compound  symmetry  case  functional  remark  result
gas-phase reaction Y(OiPr)3 → YH(OiPr)2 + Me2CO  -  -  r2SCAN-D4//PBE0-D3(BJ)  not checked against measurements  reaction enthalpy at 298 K 229.9 kJ/mol
magnesium-doped tetragonal ZrO2 (space group P42/nmc) with Mg on 3.12% of its cation sites and compensating vacancies on 1.56% of its O sites  -  epitaxially strained to the (111) plane of the polar phase at +1% biaxial strain, in its own lowest-energy orientation, single Zr31MgO63 SQS  r2SCAN+rVV10  not checked against measurements  mean optical permittivity 5.01
amorphous SiO2 with 4.1 OH per nm²  -  reaction O-[C4H12NSi]* + RuCp2 → O-Ru(C5H5)* + [C4H12NSi]C5H5 (RuCp2 = bis(cyclopentadienyl)ruthenium) at a full inhibitor layer of bis(dimethylamino)dimethylsilane (bound by SiMe2(NMe2)2 + H* → SiC4H12N* + C2H7N; 2.1 per nm²), less one molecule per cell,, 1.45 nm² cell  r2SCAN+rVV10  not checked against measurements; a higher saddle may lie on the way; from a constrained structure, not a true saddle; one patch of a glass that a learned potential made; the reference layer relaxed to a lower form; the slab has a lower form  transition-state energy (relative to the separated reactants) 3.00 eV; activation barrier (from the adsorbed state) 3.69 eV
the gas-phase oxidative addition RuCl2(CO)2 + HCl → RuHCl3(CO)2  -  -  CCSD(T)//ωB97X-D3(BJ)  the same calculation in ωB97M-V missed its lab check on activation energies; its basis overbinds saddles with such heavy atoms, so the barrier is probably too low  activation enthalpy at 298 K (from separated reactants, singlet path) 56.1 kJ/mol
Si(100)-2×1 with both atoms of every dimer capped by a single H  -  reaction Si-H* + ZrCp(NMe2)3 → Si-Zr(C5H5)(NMe2)2* + HNMe2 (ligand exchange on a hydrogen-ended surface), surface supercell of 1.18 nm²  r2SCAN+rVV10  not checked against measurements; a lower path may exist  activation barrier (from the adsorbed state) 0.54 eV; transition-state energy (relative to the separated reactants) -0.13 eV; reverse barrier (from the adsorbed products) 0.51 eV; overall barrier (largest rise from any state to a later one, desorption included) 0.54 eV
a-InGaZnO (In:Ga:Zn = 2:2:1)  -  without defects  DFT (r2SCAN)  such values missed their lab check; a learned potential made the glass  mean size of the quadrupole coupling C_Q of ⁶⁷Zn (highest of 8 quenched samples) 24.6 MHz; scatter (1σ) of the mean size of the quadrupole coupling C_Q of ⁶⁷Zn (over 8 quenched samples) 2.3 MHz; mean size of the quadrupole coupling C_Q of ⁷¹Ga (mean over 8 quenched samples) 16.1 MHz; mean size of the quadrupole coupling C_Q of ⁷¹Ga (lowest of 8 quenched samples) 14.9 MHz; mean size of the quadrupole coupling C_Q of ⁷¹Ga (highest of 8 quenched samples) 17.0 MHz; scatter (1σ) of the mean size of the quadrupole coupling C_Q of ⁷¹Ga (over 8 quenched samples) 0.7 MHz
a-HfO2 (6.7 OH/nm²)  -  full inhibitor layer of (dimethylamino)trimethylsilane (bound by SiMe3(NMe2) + H* → SiC3H9* + C2H7N), 1.19 nm² surface unit cell, packing density 2.5 molecules/nm²  optB88-vdW//r2SCAN+rVV10  r2SCAN+rVV10 missed its lab check on layers' densities and losses; one patch of a glass that a learned potential made; sensitive to the site  mean reaction energy per molecule -0.97 eV; reaction energy of putting back the most weakly held molecule -0.85 eV
the gas-phase dissociation MoCl2Br2 → MoClBr2 + Cl  -  -  CCSD(T)//ωB97X-D3(BJ)  not checked against measurements; some of this molecule's thresholds have a large triples correction  bond dissociation energy at 0 K 3.38 eV
a-InGaZnO (In:Ga:Zn = 1:4:1)  -  In atom (with a share of the trapped electrons; neighbours O at 2.13, 2.17, 2.20 and 2.63 Å; nearest metal In at 2.92 Å; 4.36 Å from the defect) at interstitial H (charge -1; as a hydroxyl; nearest metals Ga at 2.4 Å, Zn at 2.6 Å, In at 2.8 Å, In at 2.9 Å and Ga at 3.2 Å)  DFT (r2SCAN)  a learned potential made the glass; metals trap two of the electrons, and in HSE06 such forms are almost never as stable as charge +1  gain of s electrons in the atom's sphere (relative to the same atom without the defect) 0.18
a free-standing (111) film of 5 cation layers cut from cubic (fluorite, Fm-3m) CeO2  -  with 3 H2O taken up on each face per 51 Å² cell  one-shot HSE06 on r2SCAN+rVV10 orbitals and geometries  not checked against measurements; sensitive to the arrangement of H; the k-mesh can miss a band edge  ionisation energy (face with the higher vacuum level) 7.09 eV; ionisation energy (face with the lower vacuum level) 6.67 eV
the reaction SiI2N(C(CH3)(NCH(CH3)2))(CH(CH3)2)* → iPr-amd* + SiI2* on Si-terminated NiSi2(111)  -  iPr-amd: N,N'-diisopropylacetamidinate  RPBE//rev-vdW-DF2  a reactant or product has no intact minimum; further bonds break past the saddle  activation barrier from the adsorbed reactant 0.75 eV
the aqueous cleavage of the Si-Si bond of Si(BH3⁻)(SiH3)(OH)-SiH3 (a cluster model of silicon with boron) by HF2⁻  -  3 further explicit waters, etchant at 1 mol/L, direct path with no adduct  ωB97M-V/SMD//B3LYP-D4  this method missed its lab check; continuum solvation is poor at so high a charge  Gibbs energy barrier at 25 °C (largest rise from the reactants or any minimum reached first) 83.7 kJ/mol; log10 of the Eyring rate per bond in s⁻¹ (25 °C, 1 mol/L of etchant) -1.9; log10 of the second-order Eyring rate constant per bond in L mol⁻¹ s⁻¹ (25 °C, dilute limit) -1.9
hydroxylated (-111) face of monoclinic-phase ZrO2 bearing 4.5 bridging OH groups per square nanometer  -  C atom (bonded to 2 O and C) of intact adsorbed acetic acid, surface coverage 0.75 nm⁻²  r2SCAN ΔSCF on r2SCAN+rVV10 geometries  not checked against measurements; at best metastable, as a reacted form is lower; a bond of the surface opens; less sure, as electrons probably drifted into a level that the hole pulls down  core-level C 1s binding-energy shift (relative to C bonded to 2 O and C in gaseous AcOH) -1.50 eV; final-state (screening) part of the C 1s shift (relative to C bonded to 2 O and C in gaseous AcOH) -1.81 eV
wurtzite GaN:Si with 6.25% cation-site substitution and 2.08% of cation sites vacant for charge compensation  -  relaxed lattice parameters and positions (zero stress), one Ga44Si3N48 SQS, no configurational averaging  r2SCAN+rVV10  -  effective coordination number of Ga 4.0; mean bond length of Ga 1.940 Å; effective coordination number of Si 3.9; mean bond length of Si 1.766 Å; effective coordination number of N 3.8; mean bond length of N 1.923 Å
tetragonal P42/nmc Hf0.5Zr0.5O2  -  relaxed lattice parameters and positions (zero stress), one Hf16Zr16O64 SQS, no configurational averaging  DFT-PBEsol  the same calculation in r2SCAN+rVV10 missed its lab check; functionals disagree widely  mean static permittivity (at fixed strain) 63.4; lowest principal static permittivity (at fixed strain) 18.8; middle principal static permittivity (at fixed strain) 84.8; highest principal static permittivity (at fixed strain) 86.6
iridium  Fm-3m, no. 225  Pd_Ir at the (111) intrinsic stacking fault  DFT (r2SCAN)  this method missed its lab check  change in the fault energy per 1% of sites (estimated for a dilute random solution) -5.9 mJ/m²
MoCpN adsorbed on Mo(111)  -  -  rev-vdW-DF2  -  net Bader charge on the adsorbate -1.08 e; work function change on adsorption (one adsorbate per 1.2 nm²) -0.36 eV; highest harmonic wavenumber of the adsorbate 3154 cm-1
wurtzite GaN with Li on 12.5% of the cation sites and Ti on 25% of the cation sites  -  stress-free, one quasi-random Ga30Ti12Li6N48 cell  DFT (LDA)  not checked against measurements; functionals disagree widely  electromechanical coupling kt² 6.5 %
tungsten  Im-3m, no. 229  free-standing [111] nanowire (d = 0.61 nm), 5 atoms/cell  RPBE on rescaled r2SCAN geometries  not checked against measurements  excess energy over the bulk crystal (0 K) 2.193 eV/atom; excess energy per nominal surface area (0 K) 3.29 J/m²
a 4-layer stack of MoS2 in AbA BcB CaC AcA stacking  -  sites lettered from the bottom, anions in capitals  r2SCAN+rVV10  -  lattice constant (fixed at the lone layer's) 3.171 Å
H3O⁺-assisted cleavage of the Si–N bond of Si(OH)3-N(SiH3)2 (a Si3N4 model cluster) by H3PO4 in water  -  associative route in 1 M pre-associated etchant with 3 extra explicit solvent waters  ωB97M-V/SMD//B3LYP-D4  this method missed its lab check; the change with temperature is unreliable; ωB97M-V's Si-N barriers are far below those from measured etch rates  Gibbs energy barrier at 80 °C (largest rise from the reactants or any minimum reached first) 61.2 kJ/mol; log10 of the Eyring rate per bond in s⁻¹ (80 °C, 1 mol/L of preassociated etchant) 3.8; Gibbs energy barrier at 160 °C (largest rise from the reactants or any minimum reached first) 77.7 kJ/mol; log10 of the Eyring rate per bond in s⁻¹ (160 °C, 1 mol/L of preassociated etchant) 3.6
substitutional Si on the W site in amorphous WN  -  site-averaged  PBEsol on r2SCAN geometries  not checked against measurements; a learned potential made the glass  substitution energy (against bulk Si and bulk W) 0.47 eV
amorphous indium gallium oxide with an atomic In:Ga ratio of 3:1  -  Ga atom (neighbours O at 1.80, 1.83 and 1.85 Å; H at 1.69 Å; nearest metal Ga at 3.11 Å; 1.69 Å from the defect) at an O vacancy holding one H (charge +1; as H on metal; the missing O was bonded to 2 In and 2 Ga; nearest metals Ga at 2.0 Å, In at 2.1 Å, Ga at 2.3 Å, In at 2.7 Å and Ga at 3.3 Å)  r2SCAN ΔSCF  not checked against measurements; a learned potential made the glass; without the cell's charged background, about 0.2 eV higher per unit of positive charge  core-level Ga 2p binding-energy shift (relative to its element's mean in the defect-free film) -0.10 eV
amorphous-phase InGaZnO4  -  O atom (bonded to 2 In and 1 Ga at 1.84 to 2.11 Å), defect-free, melt-quenched sample 4  LAK on r2SCAN geometries  such values missed their lab check; a learned potential made the glass  quadrupole coupling C_Q of ¹⁷O 5.03 MHz